Calculated properties

Task: estimate the r2SCAN meta-GGA result for Pu2H2TeSe (space group P-3m1, #164).
Answer: total DOS at the Fermi energy calculated with SOC 0.44 per eV per atom

Q: What does r2SCAN meta-GGA give for Pd2BiO4 (space group P-1, #2)?
A: The total DOS at the Fermi energy calculated with SOC is 0.26 per eV per atom.

Task: estimate the r2SCAN meta-GGA result for Au4Pd4Mn (space group I4/mmm, #139).
Answer: total DOS at the Fermi energy calculated with SOC 0.35 per eV per atom

Q: What does r2SCAN meta-GGA give for In4IrMg (space group I4/mcm, #140)?
A: The total DOS at the Fermi energy calculated with SOC is 0.40 per eV per atom.

Q: What does r2SCAN meta-GGA give for Ti2Ta2Pt (space group I4/mmm)?
A: The total DOS at the Fermi energy calculated with SOC is 0.79 per eV per atom and the cohesive energy E_c including the spin-orbit interaction is 6.35 eV atom⁻¹.

Q: What does r2SCAN meta-GGA give for Ca8PtZn2 (space group C2/m)?
A: The total DOS at the Fermi energy calculated with SOC is 1.04 per eV per atom and the cohesive energy E_c including the spin-orbit interaction is 2.52 eV atom⁻¹.

Task: estimate the r2SCAN meta-GGA result for TiHfAs2 (space group P-6m2, #187).
Answer: total DOS at the Fermi energy calculated with SOC 0.39 per eV per atom

Task: estimate the r2SCAN meta-GGA result for Pb5Ba3 (space group Cmcm, #63).
Answer: total DOS at the Fermi energy calculated with SOC 0.50 per eV per atom

Q: What does r2SCAN meta-GGA give for MoNb2Ta (space group F-43m, #216)?
A: The total DOS at the Fermi energy calculated with SOC is 1.08 per eV per atom.

Task: estimate the r2SCAN+rVV10 result for Bi5La8Se (space group I-4, #82).
Answer: total DOS at the Fermi energy calculated with SOC 0.95 per eV per atom

Task: estimate the r2SCAN meta-GGA result for MgIr3Al2 (space group P4/mmm).
Answer: total DOS at the Fermi energy calculated with SOC 0.17 per eV per atom and cohesive energy E_c including the spin-orbit interaction 5.54 eV atom⁻¹

Task: estimate the r2SCAN meta-GGA result for BiTi8Sb2 (space group C2/m, #12).
Answer: total DOS at the Fermi energy calculated with SOC 0.55 per eV per atom